Simulation summary

CrKS2 (R-3m), spins ferromagnetic
functional: PBE
magnetic moment: 0.75 μB/atom

TiAl2SrO6 (P4/mmm), on the lattice of SrAl2HfO6
functional: HSE06
calculated smallest direct gap: 1.782 eV

cubic perovskite CsCdF3 (Pm-3m)
functional: PBEsol
remark: doubtful
hole mass (harmonic mean over directions): 1.020 m_e

Mg3S2Se (P-3m1)
functional: LDA
remark: without LO-TO splitting
highest zone-center phonon: 372 cm-1

PtZrS4 (P2/m), +3% uniaxial strain along [010], other dimensions held
functional: PBE+D3(BJ)
mean distance to the nearest neighbour: 2.460 Å
shortest distance from Zr to its first shell of neighbours: 2.545 Å
longest distance from Zr to its first shell of neighbours: 2.572 Å

NiPtFe2 (P2/m), -1.5% biaxial strain in the (001) plane
functional: PBE
magnetic moment: 1.58 μB/atom

neighborite (MgNaF3), +4.5% uniaxial strain along [100]
functional: SevenNet-l3i5 (machine-learned potential)
energy relative to the unstrained cell: 7.440 meV/atom
uniaxial stress, positive in tension: 4.535 GPa

GaYN2 (R-3m)
functional: PBEsol
bulk modulus: 186 GPa

Al2Zn (P-3m1), -3% biaxial strain in the (0001) plane
functional: WC
calculated band gap: 0.00 eV

Ge4Si5C5 (Cm)
functional: GFN1-xTB (tight binding)
remark: doubtful: it relaxed to a cell whose proportions differ from the given one's by over 8%
density of states within about 0.4 eV of the Fermi level: 0.280 states/eV per atom

fcc Cu
functional: PBE
lattice constant a: 3.640 Å
density: 8.748 g/cm³
mean distance to the nearest neighbour: 2.574 Å
experimental value: a = 3.607 Å (fcc, X-ray diffraction), density 8960 kg/m³ (at STP)

Cu2PbGeSe4 (I-4)
functional: RPBE
formation energy: -0.20 eV/atom